Calculated properties

Crystal, System, Method, Remark, Result
La2Si2O7 in the amorphous state, "reaction Si-O + CH3OH → Si-OCH3 + H-O of one molecule with one Si-O bond, at one 1.62 Å bond picked for a low transition state, with the attacked Si bonded to 4 O, and the leaving O to 1 Si and 2 La at angles of 85° and 125° to the bond, at the transition state", r2SCAN+rVV10, a learned potential made the glass; other bonds change too, net atomic charge on the attacked Si (Bader) 3.22 e; net atomic charge of the leaving O from Bader analysis -1.39 e; Bader charge of the oxygen from the molecule -1.38 e; QTAIM charge of the transferred H atom 0.60 e
"B/P co-doped amorphous silica (3 B and 2 P per 14 Si, Si28B6P4O75 supercell)", "reaction Si-O + H2S → Si-SH + H-O of one molecule with one Si-O bond, at the top of the barrier, for one 1.62 Å bond picked for a low TS, first shell of attacked Si: 4 O, of leaving O: 2 Si, angle at that O: 144°", r2SCAN+rVV10, the glass is a bond-switching model, net atomic charge on the attacked Si (Bader) 3.15 e; net atomic charge of the leaving O from Bader analysis -1.53 e; Bader charge of the sulfur from the molecule -0.45 e; QTAIM charge of the transferred H atom 0.43 e
Si4O5N2 in the amorphous state, "reaction Si-O + H2 → Si-H + H-O of one molecule with one Si-O bond, product of attack on Si bonded to 2 O and 2 N at one representative 1.63 Å bond, displacing O bonded to 2 Si at 152° to that bond", r2SCAN+rVV10, a learned potential made the glass, net atomic charge on the attacked Si (Bader) 3.04 e; net atomic charge of the leaving O from Bader analysis -1.46 e; Bader charge on the attacking H atom of the molecule -0.68 e; QTAIM charge of the transferred H atom 0.65 e
Hf2Si2O5N2 in the amorphous state, "reaction Si-O + HCl → Si-Cl + H-O of one molecule with one Si-O bond, single representative site, Si-O length 1.67 Å, attacked Si coordination 2 O + 2 N, leaving O coordination 2 Si, Si-O-Si angle 129 deg, intact molecule beside the bond", r2SCAN+rVV10, a learned potential made the glass; other bonds change too, net atomic charge on the attacked Si (Bader) 3.14 e; net atomic charge of the leaving O from Bader analysis -1.63 e; Bader charge of the chlorine from the molecule -0.34 e; QTAIM charge of the transferred H atom 0.30 e
Y2Si2O7 in the amorphous state, "reaction Si-O + HF → Si-F + H-O of one molecule with one Si-O bond, at one typical 1.64 Å bond of the attacked SiO4 unit, leaving O shared by 2 Si with a bond angle of 134°, molecule adjacent prior to reaction", r2SCAN+rVV10, a learned potential made the glass; other bonds change too, net atomic charge on the attacked Si (Bader) 3.21 e; net atomic charge of the leaving O from Bader analysis -1.60 e; Bader charge of the fluorine from the molecule -0.82 e; QTAIM charge of the transferred H atom 0.72 e
amorphous silicon oxycarbide with 9% C and no H (modelled as Si42C10O64), "reaction Si-O + CH3OH → Si-OCH3 + H-O of one molecule with one Si-O bond, at one 1.67 Å bond picked for a low transition state, with the attacked Si bonded to 4 O, and the leaving O to 2 Si at an angle of 133° to the bond, at the transition state", r2SCAN+rVV10, the glass is a bond-switching model, net atomic charge on the attacked Si (Bader) 3.26 e; net atomic charge of the leaving O from Bader analysis -1.52 e; Bader charge of the oxygen from the molecule -1.35 e; QTAIM charge of the transferred H atom 0.67 e
amorphous SiO_x (x = 1.75) in a supercell of composition Si40O70, "reaction Si-Si + NH3 → Si-NH2 + H-Si of one molecule with one Si-Si bond, at the saddle point for a chosen 2.35 Å Si–Si bond whose attacked Si is bonded to 3 O and 1 Si and whose leaving Si is bonded to 3 O and 1 Si at 102°, 103° and 132° to it", r2SCAN+rVV10, the glass is a bond-switching model; other bonds change too, net atomic charge on the attacked Si (Bader) 3.12 e; net atomic charge of the leaving Si from Bader analysis 2.67 e; Bader charge of the nitrogen from the molecule -1.46 e; QTAIM charge of the transferred H atom -0.31 e
amorphous SiOCN with 11 at.% H (Si40O40N18C10H14 model), "reaction Si-N + HBr → Si-Br + H-N of one molecule with one Si-N bond, at one 1.78 Å bond picked as typical, with the attacked Si bonded to 1 O, 2 N and 1 C, and the leaving N to 3 Si at angles of 109° and 126° to the bond, before the molecule comes", r2SCAN+rVV10, the glass is a bond-switching model, net atomic charge on the attacked Si (Bader) 3.05 e; net atomic charge of the leaving N from Bader analysis -2.29 e